Calculated properties

At the B2GP-PLYP-D3(BJ)//ωB97X-D3(BJ) level, the gas-phase dissociation SiCl3(dmp) → SiCl2(dmp) + Cl (dmp: 3-dimethylaminopropyl) (remark: not checked against measurements) shows a D_0 of 4.44 eV.
According to CCSD(T)//ωB97X-D3(BJ), the gas-phase dissociation ReO3Br → ReO3 + Br (remark: not checked against measurements; some of this molecule's thresholds have a large triples correction) has a D_0 of 3.56 eV.
According to ωB97M-V//ωB97X-D3(BJ), the gas-phase dissociation WCl5(NCMe) → WCl5 + MeCN (NCMe: acetonitrile) (remark: not checked against measurements) has a D_0 of 0.81 eV.
At the r2SCAN-D4//ωB97X-D3(BJ) level, the gas-phase dissociation InMe(dmp) → In(dmp) + CH3 (dmp: 3-dimethylaminopropyl) (remark: not checked against measurements) shows a D_0 of 1.21 eV.
At the r2SCAN-D4//ωB97X-D3(BJ) level, the gas-phase dissociation InMe(dmae) → In(dmae) + CH3 (dmae: 2-dimethylaminoethoxo) (remark: not checked against measurements) shows a D_0 of 0.73 eV.
According to PBE0-D3(BJ)//ωB97X-D3(BJ), the gas-phase dissociation GeBrI3 → GeI3 + Br (remark: not checked against measurements) has a D_0 of 2.89 eV.
At the B2GP-PLYP-D3(BJ)//ωB97X-D3(BJ) level, the gas-phase dissociation TiH2F2 → TiHF2 + H (remark: not checked against measurements) shows a D_0 of 2.32 eV.
According to CCSD(T)//ωB97X-D3(BJ), the gas-phase dissociation Et2O → OEt + C2H5 (parent molecule: diethyl ether) (remark: not checked against measurements; a structure keeps a stray imaginary mode) has a D_0 of 3.62 eV.
According to B2GP-PLYP-D3(BJ)//ωB97X-D3(BJ), the gas-phase dissociation Fe(C4H6)(CO)3 → Fe(C4H6)(CO)2 + CO (ligand: butadiene) (remark: not checked against measurements; the double hybrid and the other functionals disagree; a ground state's spin is unsure; spin-contaminated) has a D_0 of 3.44 eV.
According to ωB97M-V//ωB97X-D3(BJ), the gas-phase dissociation HfCl3(NC4H8) → HfCl2(NC4H8) + Cl (ligand: pyrrolidino) (remark: not checked against measurements) has a D_0 of 5.33 eV.
At the ωB97M-V//ωB97X-D3(BJ) level, the gas-phase dissociation Rh(hfac) → Rh + hfac (hfac: hexafluoroacetylacetonato) (remark: not checked against measurements; a ground state's spin is unsure; an atom's spin-orbit lowering may be too small) shows a D_0 of 3.86 eV.
According to PBE0-D3(BJ)//ωB97X-D3(BJ), the symmetric cleavage of gas-phase C2Cl4 to give CCl2 + CCl2 (parent molecule: tetrachloroethylene) (remark: not checked against measurements) has a D_0 of 5.11 eV.
According to B2GP-PLYP-D3(BJ)//ωB97X-D3(BJ), the gas-phase dissociation TiCl3(OMe) → TiCl2(OMe) + Cl (remark: not checked against measurements) has a D_0 of 4.14 eV.
According to ωB97M-V//ωB97X-D3(BJ), the reaction C2F(g) → CF(g) + C(g) (parent molecule: fluoroethynyl radical) (remark: not checked against measurements) has a D_0 of 5.26 eV.
At the r2SCAN-D4//ωB97X-D3(BJ) level, the reaction MoO2Cl(OH)(g) → MoOCl(OH)(g) + O(g) (remark: not checked against measurements) shows a D_0 of 6.61 eV.
At the ωB97M-V//ωB97X-D3(BJ) level, the gas-phase dissociation InCl(NMe2) → InCl + NMe2 (remark: not checked against measurements) shows a D_0 of 0.50 eV.